[CCSD(T)//PBE0-D3(BJ)] gas-phase reaction SiBr4 + NH3 → SiBr3(NH2) + HBr (remark: not checked against measurements; the barrier from the reactants' complex may be much higher): single-step enthalpy of the transition state relative to separated reactants at 298 K = 61.1 kJ/mol
[r²SCAN-D4//ωB97X-D3(BJ)] RhCl(CO) + CH₃OH → RhH(CH₃O)Cl(CO) (gas phase, oxidative addition) (remark: the same calculation in ωB97M-V missed its lab check on activation energies): 298 K activation enthalpy for the triplet channel measured from the separated-reactant asymptote = 81.1 kJ/mol
[r²SCAN-D4//PBE0-D3(BJ)] gas-phase reaction Zr(NiPr2)(OMe)3 → Zr(NHiPr)(OMe)3 + propene (remark: not checked against measurements): ΔH‡ (298 K), one step = 259.9 kJ/mol
[ωB97M(2)//PBE0-D3(BJ)] the gas-phase reaction B(OMe)3 → BH(OMe)2 + HCHO (remark: not checked against measurements): ΔH‡ (298 K), one step = 314.2 kJ/mol
[PBE0-D3(BJ)//ωB97X-D3(BJ)] gas-phase protolysis Ir(acac)(cod) + HI → Ir(cod)I + Hacac, Hacac: acetylacetone (enol), acac: acetylacetonate, cod: 1,5-cyclooctadiene (remark: the same calculation in ωB97M-V missed its lab check on activation energies; the saddle lies below the separated products): H(TS) − H(separated reactants) at 298 K on the singlet (S = 0) surface = 14.1 kJ/mol
[PW6B95-D3(BJ)//ωB97X-D3(BJ)] the gas-phase abstraction Ni(acac)2 + CH3 → Ni(CH3C(O)CHC(CH2)O)(acac) + CH4, acac: acetylacetonate (remark: the same calculation in ωB97M-V missed its lab check on activation energies; a ground state's spin is unsure): ΔH‡ for the quartet channel at T = 298 K referenced to the isolated reactants = 28.2 kJ/mol
[CCSD(T)//PBE0-D3(BJ)] gas-phase reaction SnH3(OH) → SnH2 + H2O (remark: not checked against measurements): ΔH‡ (298 K), one step = 201.8 kJ/mol
[ωB97M(2)//PBE0-D3(BJ)] gas-phase reaction Si(CH3)3(N(C(CH3)(NCH(CH3)2))(CH(CH3)2)) → CH3CH(CH3)NC(CH3)NC(CH3)CH3 + SiH(CH3)3 (remark: the same calculation in ωB97M-V missed its lab check on main-group barriers): enthalpy of activation at 298 K for a single step = 240.1 kJ/mol
[ωB97M(2)//PBE0-D3(BJ)] gas-phase reaction Ta(OtBu)5 + NH3 → Ta(NH2)(OtBu)4 + tBuOH (remark: not checked against measurements; the saddle lies below the separated products; the barrier from the reactants' complex may be much higher): single-step enthalpy of the transition state relative to separated reactants at 298 K = 14.9 kJ/mol
[ωB97M-V//ωB97X-D3(BJ)] gas-phase ligand exchange between Ga(C₂H₅)₃ and Si₂H₆ to form GaH(C₂H₅)₂ and CH₃CH₂SiH₂SiH₃ (remark: not checked against measurements): H(TS) − H(separated reactants) at 298 K on the singlet (S = 0) surface = 100.9 kJ/mol
[r²SCAN-D4//ωB97X-D3(BJ)] abstraction reaction GaF₃ + H → GaF₂ + HF in the gas phase (remark: the same calculation in ωB97M-V missed its lab check on activation energies): activation enthalpy ΔH‡ at 298 K for the doublet pathway from isolated reactants = -0.6 kJ/mol
[PBE0-D3(BJ)] gas-phase reaction TiCl3(O2CH) → TiHCl3 + CO2 (remark: not checked against measurements): ΔH‡ (298 K), one step = 147.1 kJ/mol, one-step activation entropy at 298 K and 1 bar = -1 J/(mol K)